When monoclinic SrHfTa2O8 (space group Cm) is calculated with DFT (PBE), the conduction-band effective mass is 1.05 m_0.
When tetragonal K2La2Hf3O10 (space group I4/mmm) is calculated with DFT (PBE), the conduction-band effective mass is 1.56 m_0.
When monoclinic ordered Ge1.5Si1.5N4 (space group Pm) (uniaxial strain ε = -1% along [001]) is calculated with PBEsol+D3(BJ), the conduction-band effective mass is 0.38 m_0.
We ran TPSS on cubic ordered Mg0.75Zn0.25Te (space group P-43m) (biaxial ε∥ = +2%, (111) plane) and found that its conduction-band effective mass is 0.17 m_0.
We ran DFT (PBEsol) on trigonal InAsO4 (space group P3121) (biaxial ε∥ = +0.8%, (0001) plane) and found that its conduction-band effective mass is 0.38 m_0.
When rhombohedral In2GaAlO6 (space group R3) is calculated with PBE+D3(BJ), the conduction-band effective mass is 0.20 m_0.
We ran DFT (r2SCAN) on monoclinic Hg6Se3TeS2 (space group P2) and found that its conduction-band effective mass is 0.37 m_0.
When tetragonal Pb3Zr2SnO9 (space group P4/mmm) (under 4 GPa) is calculated with DFT (r2SCAN) (remark: doubtful), the conduction-band effective mass is 0.29 m_0.
We ran DFT (PBE) on orthorhombic CsAgCl2 and found that its conduction-band effective mass is 0.40 m_0.
When monoclinic AlBN2 (space group Cm) (biaxial ε∥ = +1%, (001) plane) is calculated with DFT (PBEsol), the conduction-band effective mass is 0.75 m_0.
We ran DFT (PBE) on an isolated sheet of ordered WSe1.5Te0.5 (+0.75% in-plane uniaxial strain perpendicular to the shortest lattice vector) (remark: doubtful: the k-points may have missed a band edge, or a crossing of bands) and found that its conduction-band effective mass is 0.39 m_0.
We ran DFT (PBE) on orthorhombic NaLaZr2O6 (space group Amm2) (remark: doubtful) and found that its conduction-band effective mass is 0.94 m_0.
We ran DFT (PBEsol) on rhombohedral Cd3Mg4S4Se3 (space group R3m) (biaxial ε∥ = -1.2%, (11-20) plane) (remark: doubtful: the differences between the cells may be largely numerical noise or rounding) and found that its conduction-band effective mass is 0.17 m_0.
When monoclinic ordered Sn0.5Si0.5O2 (space group P2) is calculated with DFT (r2SCAN), the conduction-band effective mass is 0.49 m_0.
We ran DFT (r2SCAN) on orthorhombic ordered Zr0.25Hf0.75O2 (space group Immm) (same cell size and shape as ZrTi3O8) and found that its conduction-band effective mass is 0.72 m_0.
We ran DFT-LDA on rhombohedral SnHfO3 (space group R-3) and found that its conduction-band effective mass is 1.09 m_0.